Q: What does DFT-PBEsol give for tetragonal LaFe2Ge2 (I4/mmm, no. 139) (+0.8% uniaxial strain along [100]) (remark: without LO-TO splitting)?
A: The top optical phonon is 318 cm-1.

Q: What does PET-OMat-S (machine-learned potential) give for orthorhombic Nb6Cu3Ag (Amm2, no. 38) (remark: without LO-TO splitting)?
A: The top optical phonon is 239 cm-1.